r²SCAN predicts that monoclinic Fe₂V₆Zr (C2/m) has a mean nearest-neighbour (NN) distance of iron for a coordination number of 8 of 2.554 Å.
PBEsol predicts that orthorhombic CoFe₄Mn₆Ge (Amm2) has a mean nearest-neighbour (NN) distance of iron for a coordination number of 8 of 2.423 Å.
r²SCAN predicts that orthorhombic Fe₅Cr₃V (Imm2) (remark: doubtful) has a mean nearest-neighbour (NN) distance of iron for a coordination number of 8 of 2.495 Å.